Calculated properties

SiO2 glass with six Si atoms per OH group (represented by Si36O75H6), reaction Si-OH + HCl → Si-Cl + H2O of one molecule with one Si-OH bond, at one 1.62 Å bond picked as typical, with the attacked Si bonded to 4 O, and the leaving O to 1 H and 1 Si at an angle of 115° to the bond, in the product; r2SCAN+rVV10 (remark: the glass is a bond-switching model); Si···Cl separation of the attacked centre and the guest molecule's Cl: 2.03 Å